Formula; Case; Theory; Remark; Result
amorphous In-Ga-Zn oxide (In:Ga:Zn = 2:1:2); "O atom (bonded to 4 In; 3.41 Å from the defect) at an O vacancy holding two H (charge +2; as one H on metal and a hydroxyl; the missing O was bonded to 2 In, 1 Ga and 1 Zn; nearest metals Zn at 1.9 Å, In at 2.2 Å, Ga at 2.4 Å, In at 2.6 Å and Zn at 3.2 Å)"; r²SCAN; "not checked against measurements; a learned potential made the glass; without the cell's charged background, about 0.2 eV higher per unit of positive charge; with the core hole its sign may differ"; "ΔEB(O 1s, initial state) with respect to the pristine-film O average 0.69 eV; O 1s binding energy shift in the initial-state approximation, relative to the same atom without the defect 0.02 eV"
an isolated pair of neutral B and Cd atoms; lowest electronic state found, relative to the separate atoms; scalar-relativistic Hartree-Fock; not checked against measurements; "two-body interaction energy at 1.5 Å separation 6.242 eV; two-body interaction energy at 1.6 Å separation 4.280 eV; two-body interaction energy at 1.8 Å separation 1.983 eV; two-body interaction energy at 2 Å separation 0.687 eV; two-body interaction energy at 2.2 Å separation 0.174 eV"
AlN; V_N–V_Al complex, charge +3, spin 3/2, about Cs symmetry, nucleus: N with 4 Al at 1.89 Å, 2.88 Å from the atom with the most spin, mean of 2 alike; HSE06; "a state with opposed spins is lower; the ground state is unsure"; "¹⁴N principal hyperfine coupling constant (smallest in magnitude) 0.38 MHz; intermediate-magnitude principal value of the ¹⁴N hyperfine tensor 0.41 MHz; largest-magnitude principal component of the nitrogen-14 hyperfine interaction 3.00 MHz; part of the ¹⁴N hyperfine constant a_iso due to core-electron spin polarization -0.80 MHz"
the reaction WCl5* + SiI3* → WCl4* + SiClI3* on Si-terminated tetragonal WSi2(112); -; rev-vdW-DF2; "this method missed its lab check; a much lower path may exist; a reactant or product has no intact minimum; further bonds break past the saddle"; Ea relative to separately adsorbed reactants 1.12 eV
α-cristobalite SiO2(101) slab with single (Q3) silanols at a coverage of 4.9 nm⁻²; "O atom (in C2H5Cl2HfO2; bonded to H, C and Hf) of the adsorbed product of the step O-HfCl3* + glycol → O-HfCl2(OCH2CH2OH)* + HCl (earlier: HfCl4 binds at O-H and loses Cl as HCl), areal coverage of 0.61 per square nanometer"; PBEsol ΔSCF on r2SCAN+rVV10 geometries; "not checked against measurements; the product may have lower forms"; core-level O 1s binding-energy shift (relative to O bonded to H and C in gaseous glycol, the mean over its unlike such atoms) 1.27 eV
reaction cyclo[C(CH3)(NCH3)N(CH3)Si]* → SiN(C(CH3)(NCH3))(CH3)* on Ir(111); -; rev-vdW-DF2; -; "carbon-silicon distance in the activated complex (bond being broken) 2.76 angstrom; rigid-slab imaginary frequency at the first-order saddle point, given as a positive number 44 cm^-1; net Bader charge of the adsorbate at the transition state 0.64 e; ΔZPE‡ (forward) -0.03 eV"
transition state in the aqueous oxidation of the Ge-Ge bond of GeH3-GeH3 (a cluster model of germanium) by H2O2; "3 further explicit waters, etchant at 1 mol/L, one-step oxidation; at this point: 2 Ge-O bonds form, Ge-Ge breaks, O-O breaks and 4 H transfers"; ωB97M-V/SMD//B3LYP-D4; probably too high, as this functional overestimates saddles with a long O-O bond; "Ge–Ge(leaving group) Wiberg bond index 0.63; IAO charge on the central Ge atom 0.39 e; IAO-derived partial atomic charge on the Ge being displaced 0.40 e; Wiberg index for the partially formed Ge-O bond 0.28"
W single atom + V_Se(top) in free-standing InSe monolayer; relaxed adsorption geometry, approach from above; r2SCAN+rVV10; -; "q_Bader(W) 0.37 e; Hirshfeld magnetic moment of W 3.19 Bohr magnetons; total magnetization 4 Bohr magnetons; nearest-neighbour W–Se distance 2.67 angstrom; nearest-neighbour W–In distance 2.71 angstrom"
3.0×10²¹ cm⁻³ Al-doped SiC (polytype 4H, P63mc, C-site dopant fraction 6.25%); periodic supercell, dopant charge state q = 0, h site next to 4 Si, undoped r2SCAN cell parameters, site point group 3m, SOC not included; r²SCAN; "not checked against measurements; another form is close in energy, and other methods may prefer it"; "calculated mean energy of the third-lowest minority-spin impurity band in the gap (above the valence band edge) 2.22 eV; calculated bottom of the third-lowest minority-spin impurity band in the gap (above the valence band edge) 1.30 eV; calculated top of the third-lowest minority-spin impurity band in the gap (above the valence band edge) 2.92 eV; filling of the third-lowest minority-spin impurity band in the gap 50 %; share on Al of the third-lowest minority-spin impurity band in the gap 24 %; share on Al's neighbors of the third-lowest minority-spin impurity band in the gap 38 %"
the gas-phase reaction CH3N(CH3)CH2CHNCH3 → CH3N(CH3)CH2CHN + CH3; -; rev-vdW-DF2//PBE0-D3(BJ); not checked against measurements; molar enthalpy of reaction at 298 K 302.0 kJ mol⁻¹
HfCl4 on clean Si(100)-p(2×2) with buckled dimers; coverage 0.85 per nm², reacted: split into HfCl2 (on Si) and 2 × Cl (on Si), 2 Hf-Cl bonds opened; ωB97M-V//r2SCAN+rVV10; "the same calculation in r2SCAN+rVV10 missed its lab check; other products may be lower"; ΔE_ads, reactive, from the gas phase (exothermic < 0) -2.56 eV
gaseous SiH2BrI; name: bromoiodosilane; ωB97M-V//ωB97X-D3(BJ); -; "vertical IP 9.87 eV; first adiabatic ionization energy 9.65 eV"